formula, space group, system, method, result
zirconium titanium molybdenum silicide (ZrTiMo2Si4), Pmm2, uniaxial strain ε = +2% along [001], PBE, density of states within about 0.2 eV of the Fermi energy 0.612 states/eV per atom; strain-induced change in total energy 2.466 meV atom⁻¹; tension-positive uniaxial stress 2.338 GPa
ordered W0.5Mo0.5Se2, -, "2D sheet, uniaxial strain of +3.6% in the sheet plane, transverse to the shortest primitive vector, no Poisson relaxation", PET-OMat-S (machine-learned potential), strain-induced change in total energy 12.54 meV atom⁻¹; uniaxial stress (tension positive) 3.420 N/m
Fe3SeTe2, P4mm, uniaxial strain ε = +3% along [100], LDA, magnetization M 1.00 μ_B/atom
chromium iron nickel oxide (CrFeNi4O8), C2/m, -, PBE+U, mean atomic volume 10.6 Å3/atom